DFT results

compound	symmetry	case	theory	remark	binding energy of interstitial N to the vacancy (positive if they attract, without zero-point energy) [eV]	binding energy of interstitial N to the vacancy (positive if they attract, with zero-point energy from r2SCAN) [eV]
rhodium aluminide	Pm-3m	nitrogen trapped by the rhodium vacancy, 4 Al and 1 Rh around the nitrogen atom	PBEsol on rescaled r²SCAN geometries	not checked against measurements	2.25	2.25